Simulation summary

HSE06 on r²SCAN geometries predicts that an O atom (bonded to 3 In and 1 Zn; 3.52 Å from the defect) at an O vacancy (charge 0; the missing O was bonded to 3 In; nearest metals In at 1.6 Å, In at 2.0 Å, In at 2.1 Å, Zn at 3.6 Å and Zn at 3.6 Å) in a-In-Zn-O (cation ratio In:Zn = 2:1) (remark: such values missed their lab check; a learned potential made the glass) has a nuclear quadrupole coupling constant C_Q of ¹⁷O of 3.21 MHz.
DFT-r2SCAN predicts that an O atom (of a hydroxyl; neighbours Ga at 1.96 Å (which has 4 O), Zn at 2.07 Å (4 O), Ga at 2.09 Å (4 O); H at 0.980 Å; 0.98 Å from the defect) at interstitial H (charge -1; as a hydroxyl; nearest metals Ga at 2.3 Å, Ga at 2.6 Å, Zn at 2.6 Å, Ga at 2.7 Å and In at 2.9 Å) in a-InGaZnO (In:Ga:Zn = 3:2:1) (remark: such values missed their lab check; a learned potential made the glass; it may ionize in a larger cell; metals trap two of the electrons, and in HSE06 such forms are almost never as stable as charge +1) has a nuclear quadrupole coupling constant C_Q of ¹⁷O of -4.74 MHz and a η<sub>Q</sub> of 0.26.
DFT-r2SCAN gives an O atom (bonded to 1 In, 1 Ga and 1 Zn; 2.82 Å from the defect) at an O vacancy holding one H (charge -1; as H on metal; the missing O was bonded to 1 In, 1 Ga and 1 Zn; nearest metals Zn at 1.7 Å, In at 2.0 Å, Ga at 2.6 Å, Ga at 3.4 Å and Ga at 3.6 Å) in amorphous phase of InGaZnO<sub>4</sub> (3 K/ps quench) (remark: such values missed their lab check; a learned potential made the glass; metals trap two of the electrons, and in HSE06 such forms are almost never as stable as charge +1) a nuclear quadrupole coupling constant C_Q of ¹⁷O of 3.88 MHz and a η<sub>Q</sub> of 0.43.
DFT-r2SCAN predicts that an O atom (bonded to 1 Ga and 2 Zn; 3.04 Å from the defect) at an O vacancy (charge +2; the missing O was bonded to 1 Ga and 3 Zn; nearest metals Zn at 2.3 Å, Zn at 2.4 Å, Zn at 2.5 Å, Ga at 3.1 Å and Zn at 3.4 Å) in a-Ga-Zn-O (cation ratio Ga:Zn = 1:5) (remark: such values missed their lab check; a learned potential made the glass; includes a lasting rearrangement of the glass) has a nuclear quadrupole coupling constant C_Q of ¹⁷O of -4.89 MHz and a η<sub>Q</sub> of 0.89.
DFT-r2SCAN gives an O atom (bonded to 2 Ga and 1 Zn; 3.60 Å from the defect) at interstitial H (charge -1; as a hydroxyl; nearest metals Ga at 2.4 Å, Zn at 2.4 Å, Zn at 2.5 Å, Ga at 3.0 Å and Ga at 3.4 Å) in a-Ga-Zn-O (cation ratio Ga:Zn = 2:1) (remark: such values missed their lab check; a learned potential made the glass; metals trap two of the electrons; includes a lasting rearrangement of the glass; the sign means little, as η is near 1) a nuclear quadrupole coupling constant C_Q of ¹⁷O of -4.50 MHz and a η<sub>Q</sub> of 0.96.
HSE06 on r²SCAN geometries gives an O atom (bonded to 3 Ga at 1.85 to 1.97 Å) in a-In-Ga-O (cation ratio In:Ga = 1:5) (defect-free, quenched sample 5) (remark: such values missed their lab check; a learned potential made the glass; the sign means little, as η is near 1) a nuclear quadrupole coupling constant C_Q of ¹⁷O of -4.70 MHz.
LAK on r²SCAN geometries predicts that an O atom (bonded to 2 In and 2 Zn; 3.09 Å from the defect) at an O vacancy (charge +2; the missing O was bonded to 4 Zn; nearest metals Zn at 2.5 Å, Zn at 2.6 Å, Zn at 2.6 Å, Zn at 2.9 Å and Zn at 3.0 Å) in a-InGaZnO (In:Ga:Zn = 5:1:6) (remark: such values missed their lab check; a learned potential made the glass) has a nuclear quadrupole coupling constant C_Q of ¹⁷O of 4.29 MHz.
LAK on r²SCAN geometries predicts that an O atom (of a hydroxyl; neighbours Zn at 1.99 Å (which has 4 O), Zn at 2.02 Å (4 O), Zn at 2.02 Å (3 O); H at 1.001 Å; 1.0 Å from the defect) at interstitial H (charge -1; as a hydroxyl; nearest metals Zn at 2.1 Å, Zn at 2.3 Å, Zn at 2.4 Å, In at 2.5 Å and In at 2.7 Å) in a-InGaZnO (In:Ga:Zn = 2:1:3) (remark: such values missed their lab check; a learned potential made the glass; the structure isn't a minimum in HSE06; metals trap two of the electrons, and in HSE06 such forms are almost never as stable as charge +1; includes a lasting rearrangement of the glass) has a nuclear quadrupole coupling constant C_Q of ¹⁷O of -4.38 MHz and a η<sub>Q</sub> of 0.25.
LAK on r²SCAN geometries predicts that an O atom (bonded to 1 In, 1 Ga and 1 Zn; 3.57 Å from the defect) at an O vacancy holding one H (charge +1; as H on metal; the missing O was bonded to 1 In, 2 Ga and 1 Zn; nearest metals Ga at 1.8 Å, Zn at 2.2 Å, In at 2.4 Å, Ga at 3.1 Å and Zn at 3.5 Å) in a-InGaZnO (In:Ga:Zn = 2:3:1) (remark: such values missed their lab check; a learned potential made the glass; includes a lasting rearrangement of the glass) has a nuclear quadrupole coupling constant C_Q of ¹⁷O of 3.73 MHz.
DFT-r2SCAN predicts that an O atom (bonded to 2 In and 1 Ga; 2.76 Å from the defect) at an O vacancy holding one H (charge -1; as H on metal; the missing O was bonded to 1 In and 2 Ga; nearest metals In at 1.5 Å, Ga at 2.1 Å, Ga at 2.1 Å, In at 3.2 Å and Ga at 3.4 Å) in a-In-Ga-O (cation ratio In:Ga = 2:1) (remark: such values missed their lab check; a learned potential made the glass; the structure isn't a minimum in HSE06; it may ionize in a larger cell; metals trap two of the electrons, and in HSE06 such forms are almost never as stable as charge +1) has a nuclear quadrupole coupling constant C_Q of ¹⁷O of 5.21 MHz and a η<sub>Q</sub> of 0.32.
HSE06 on r²SCAN geometries gives an O atom (bonded to 2 Ga and 1 Zn; 2.61 Å from the defect) at interstitial H (charge -1; as H on metal; nearest metals Zn at 1.7 Å, Ga at 1.8 Å, Ga at 2.7 Å, Zn at 2.8 Å and Zn at 3.0 Å) in a-Ga-Zn-O (cation ratio Ga:Zn = 1:2) (remark: such values missed their lab check; a learned potential made the glass; usually not the lowest form at this charge; includes a lasting rearrangement of the glass) a nuclear quadrupole coupling constant C_Q of ¹⁷O of 5.96 MHz.
HSE06 on r²SCAN geometries gives an O atom (bonded to 3 In at 2.02 to 2.22 Å) in a-In-Ga-O (cation ratio In:Ga = 1:1) (defect-free, quenched sample 5) (remark: such values missed their lab check; a learned potential made the glass) a nuclear quadrupole coupling constant C_Q of ¹⁷O of 3.53 MHz.
HSE06 on r²SCAN geometries gives an O atom (bonded to 2 In and 2 Zn; 3.04 Å from the defect) at an O vacancy with one H 2.0 Å away (charge -1; as H on metal; the missing O was bonded to 3 In and 1 Zn; the metals nearest to the vacant site are Zn at 1.5 Å, In at 2.0 Å, In at 2.3 Å, In at 2.8 Å and In at 3.0 Å) in amorphous In-Zn oxide (In:Zn = 1:1) (remark: such values missed their lab check; a learned potential made the glass; it may ionize in a larger cell; metals trap two of the electrons, and in HSE06 such forms are almost never as stable as charge +1) a nuclear quadrupole coupling constant C_Q of ¹⁷O of 2.95 MHz.
LAK on r²SCAN geometries gives an O atom (bonded to 3 In and 1 Zn; 3.55 Å from the defect) at an O vacancy (charge 0; the missing O was bonded to 1 In and 3 Zn; nearest metals Zn at 1.7 Å, In at 1.8 Å, Zn at 2.1 Å, Zn at 2.2 Å and Zn at 3.2 Å) in a-In-Zn-O (cation ratio In:Zn = 1:5) (remark: such values missed their lab check; a learned potential made the glass; includes a lasting rearrangement of the glass) a nuclear quadrupole coupling constant C_Q of ¹⁷O of 1.98 MHz.
DFT-r2SCAN predicts that an O atom (bonded to 2 Ga and 1 Zn; 3.32 Å from the defect) at interstitial H (charge -1; as a hydroxyl; nearest metals Ga at 2.4 Å, In at 2.7 Å, Ga at 3.0 Å, Ga at 3.3 Å and Ga at 3.4 Å) in a-InGaZnO (In:Ga:Zn = 1:4:1) (remark: such values missed their lab check; a learned potential made the glass; metals trap two of the electrons, and in HSE06 such forms are almost never as stable as charge +1; includes a lasting rearrangement of the glass) has a nuclear quadrupole coupling constant C_Q of ¹⁷O of 4.76 MHz and a η<sub>Q</sub> of 0.51.
DFT-r2SCAN gives an O atom (bonded to 2 In and 1 Ga; 2.75 Å from the defect) at interstitial H (charge +1; as a hydroxyl; nearest metals Ga at 2.4 Å, In at 2.6 Å, In at 2.7 Å, Zn at 2.8 Å and In at 3.0 Å) in a-InGaZnO (In:Ga:Zn = 3:1:1) (remark: such values missed their lab check; a learned potential made the glass) a nuclear quadrupole coupling constant C_Q of ¹⁷O of 5.73 MHz and a η<sub>Q</sub> of 0.25.
DFT-r2SCAN gives an O atom (bonded to 3 In; 3.78 Å from the defect) at an O vacancy (charge +2; the missing O was bonded to 3 In and 1 Zn; nearest metals In at 2.0 Å, Zn at 2.3 Å, In at 2.4 Å, In at 2.7 Å and In at 3.5 Å) in a-In-Zn-O (cation ratio In:Zn = 1:3) (remark: such values missed their lab check; a learned potential made the glass; includes a lasting rearrangement of the glass; the sign means little, as η is near 1) a nuclear quadrupole coupling constant C_Q of ¹⁷O of 3.30 MHz and a η<sub>Q</sub> of 0.91.
DFT-r2SCAN gives an O atom (bonded to 4 In; 3.01 Å from the defect) at an O vacancy (charge 0; the missing O was bonded to 4 In; nearest metals In at 1.8 Å, In at 1.9 Å, In at 2.2 Å, In at 2.9 Å and In at 3.5 Å) in In<sub>2</sub>O<sub>3</sub> in the amorphous state (remark: such values missed their lab check; a learned potential made the glass; it may ionize in a larger cell) a nuclear quadrupole coupling constant C_Q of ¹⁷O of 2.13 MHz and a η<sub>Q</sub> of 0.73.
HSE06 on r²SCAN geometries predicts that an O atom (bonded to 3 In and 1 Zn; 2.81 Å from the defect) at interstitial H (charge -1; as H on metal; nearest metals Zn at 1.8 Å, In at 1.9 Å, In at 2.9 Å, In at 3.3 Å and In at 3.4 Å) in a-InGaZnO (In:Ga:Zn = 10:1:1) (remark: such values missed their lab check; a learned potential made the glass; the structure isn't a minimum in HSE06; usually not the lowest form at this charge) has a nuclear quadrupole coupling constant C_Q of ¹⁷O of 1.99 MHz.
HSE06 on r²SCAN geometries predicts that an O atom (bonded to 2 Ga and 1 Zn; 2.48 Å from the defect) at an O vacancy holding two H (charge +2; as one H on metal and a hydroxyl; the missing O was bonded to 2 Ga and 1 Zn; nearest metals Ga at 1.8 Å, Ga at 2.1 Å, Zn at 2.5 Å, Ga at 2.9 Å and Ga at 3.1 Å) in amorphous Ga-Zn oxide (Ga:Zn = 5:1) (remark: such values missed their lab check; a learned potential made the glass) has a nuclear quadrupole coupling constant C_Q of ¹⁷O of 5.47 MHz.
LAK on r²SCAN geometries gives an O atom (bonded to 2 Ga and 2 Zn; 3.21 Å from the defect) at an O vacancy (charge 0; the missing O was bonded to 2 Ga and 1 Zn; nearest metals Ga at 1.6 Å, Zn at 1.7 Å, Ga at 2.8 Å, Zn at 3.0 Å and Ga at 3.2 Å) in amorphous Ga-Zn oxide (Ga:Zn = 1:1) (remark: such values missed their lab check; a learned potential made the glass) a nuclear quadrupole coupling constant C_Q of ¹⁷O of 3.76 MHz.
DFT-r2SCAN predicts that an O atom (bonded to 1 In, 1 Ga and 1 Zn; 2.44 Å from the defect) at an O vacancy with one H 2.1 Å away (charge -1; as H on metal; the missing O was bonded to 2 Ga and 1 Zn; the metals nearest to the vacant site are Ga at 1.4 Å, Ga at 1.4 Å, Zn at 2.1 Å, In at 3.1 Å and Zn at 3.1 Å) in amorphous In-Ga-Zn oxide (In:Ga:Zn = 1:1:2) (remark: such values missed their lab check; a learned potential made the glass; metals trap two of the electrons, and in HSE06 such forms are almost never as stable as charge +1) has a nuclear quadrupole coupling constant C_Q of ¹⁷O of 5.19 MHz and a η<sub>Q</sub> of 0.51.
HSE06 on r²SCAN geometries predicts that an O atom (neighbours Zn at 1.87 Å (which has 4 O), Ga at 1.93 Å (5 O), In at 2.11 Å (5 O); 2.56 Å from the defect) at interstitial H (charge -1; as H on metal; nearest metals In at 1.8 Å, In at 2.1 Å, In at 2.8 Å, Ga at 3.1 Å and In at 3.2 Å) in a-InGaZnO (In:Ga:Zn = 2:1:1) (remark: such values missed their lab check; a learned potential made the glass; usually not the lowest form at this charge) has a nuclear quadrupole coupling constant C_Q of ¹⁷O of 5.28 MHz and a η<sub>Q</sub> of 0.48.
HSE06 on r²SCAN geometries gives an O atom (bonded to 3 In; to 3 In and 1 Zn without the defect; 3.51 Å from the defect) at an O vacancy holding one H (charge +1; as H on metal; the missing O was bonded to 2 Ga and 1 Zn; nearest metals Ga at 1.7 Å, Zn at 2.2 Å, Ga at 2.9 Å, Ga at 3.0 Å and Zn at 3.3 Å) in a-InGaZnO (In:Ga:Zn = 1:2:1) (remark: such values missed their lab check; a learned potential made the glass; includes a lasting rearrangement of the glass) a nuclear quadrupole coupling constant C_Q of ¹⁷O of 4.30 MHz.